Simulation summary

We ran AM05 on RuZn$_{2}$Zr$_{3}$ (space group I4/mmm) (I4/mmm-ordered, unlike-pair fraction 67%) and found that its calculated band gap is 0.00 eV.